DFT results

trigonal Ga₂Al₄N₃As₃ (P3m1, no. 156) was studied in PBEsol, where its lowest zone-centre optic mode frequency (negative when imaginary) equals 38.54 cm^-1.
Within PBEsol, trigonal K₂AlF₆ (P-3m1, no. 164) (remark: without LO-TO splitting) is found to have a highest Γ-point phonon frequency of 558 cm^-1.
orthorhombic WCu₂Ni (Pmmm, no. 47) was studied in SOGGA, where its atomic volume equals 12.1 Å3/atom.
tetragonal Pd₄Au₄Ge (I4/mmm, no. 139) was studied in HSE12s, where its computed energy band gap equals 0.00 eV.